Computed values

- trigonal Al2C(11-20) (No. 164), 6.2 Å film: HSE (remark: doubtful: it includes the strain energy of another functional's geometry) surface energy γ 2.0 J/m2
- monoclinic As5SY6 (No. 12): GGA-PBEsol near-Fermi-level density of states (DOS, window half-width ≈ 0.4 eV) 0.180 states/eV per atom
- rhombohedral Al3Co3Si (No. 166): r2SCAN+rVV10 near-Fermi-level density of states (DOS, window half-width ≈ 0.4 eV) 0.377 states/eV per atom, degree of spin polarisation around E_F 19.46 %, highest spin magnetic moment among all atomic sites 0.490 μB
- tetragonal Ge2Hf3 (No. 127), Sb incorporated on the Hf sublattice (SbHf) (4-fold site), 1 in 18: r²SCAN a 7.145 Å, c-axis lattice parameter 3.681 Å, mean dopant–neighbour distance over the 4 closest atoms 2.901 Å, relative change in volume per atom 0.276 %
- NbPd14Al (P4/mmm), neutral Pd vacancy (site 4 of 5), 32-atom cell: SOGGA near-Fermi-level density of states (DOS, window half-width ≈ 0.4 eV) 0.984 states/eV per atom
- Au6Ag2Ge (Cmmm), neutral Ag-on-Au antisite (next to 2 Ag, 7 Au and 2 Ge), 27-atom cell, from the pure elements: TM (remark: doubtful: it includes the strain energy of another functional's geometry) ΔE_f 0.0 eV
- monoclinic In5Sn2(001) (No. 12), 14.7 Å film: r²SCAN (remark: doubtful: it includes the strain energy of another functional's geometry) surface energy γ 0.4 J/m2
- cubic GaOSr3 (No. 221), neutral N at an interstitial site (N_i), 40-atom cell: TM near-Fermi-level density of states (DOS, window half-width ≈ 0.4 eV) 0.637 states/eV per atom
- triclinic Al2Ga6P2Sb5Si (No. 1), close pair: rMS-RPBEl (remark: doubtful: it includes the strain energy of another functional's geometry) E_int of the pair (< 0 for attraction) 0.137 eV
- CsLaTe2 (P63/mmc): r²SCAN a 4.763 Å, c-axis lattice parameter 17.84 Å
- Fr2MoOCl5 (I4mm), (100) surface, 7.3 Å film: BEEF-vdW net magnetization 0.1 μB per atom
- monoclinic Zn3As2O6 (zinc orthoarsenite) (No. 14): r²SCAN E_f -1.5 eV per atom
- TiTa3Nb2Ge3 (R3): MS1 near-Fermi-level density of states (DOS, window half-width ≈ 0.4 eV) 0.517 states/eV per atom
- Hf5TiN6 (R32), neutral Hf vacancy (site 2 of 2), 48-atom cell: HSE near-Fermi-level density of states (DOS, window half-width ≈ 0.4 eV) 0.218 states/eV per atom
- HC2N3 (Cmc21): LDA calculated maximum bandgap in the neighbourhood of the Fermi energy 4.199 eV, calculated E_LUMO − E_HOMO 4.199 eV
- cubic Cl3InMg (No. 221), Se incorporated on the Cl sublattice (SeCl), 1 in 24: r²SCAN a 4.990 Å
- MnSnSb2O8 (Cmmm): r²SCAN (remark: not the ground state) V/N 12 Å³ per atom
- Ra2AuO3 (Immm), (001) surface, 20.1 Å film: r²SCAN work function φ 1.3 eV
- Ta2TiW8, thin (001)-oriented layer, about 14 Å thick (on the ordered crystal's own axes), with Nb for the outermost W: r²SCAN work function φ 3.7 eV
- NiAs-type IrSn (P63/mmc): r2SCAN+SOC near-Fermi-level density of states (DOS, window half-width ≈ 0.4 eV) 0.447 states/eV per atom
- cubic YB6 (yttrium hexaboride) (No. 221), Ta incorporated on the Y sublattice (TaY), 1 in 4: optB88-vdW near-Fermi-level density of states (DOS, window half-width ≈ 0.4 eV) 0.176 states/eV per atom
- AcITl, ultrathin sheet: GGA-PBEsol calculated maximum bandgap in the neighbourhood of the Fermi energy 0.477 eV, calculated E_LUMO − E_HOMO 0.477 eV
- In2Ga5P4As3 (Cm): HSE calculated maximum bandgap in the neighbourhood of the Fermi energy 1.523 eV, calculated E_LUMO − E_HOMO 1.523 eV
- monoclinic Mo8Pt3W (No. 10), neutral Mo vacancy defect (VMo) (site 1 of 5), 24-atom cell: r²SCAN near-Fermi-level density of states (DOS, window half-width ≈ 0.4 eV) 0.846 states/eV per atom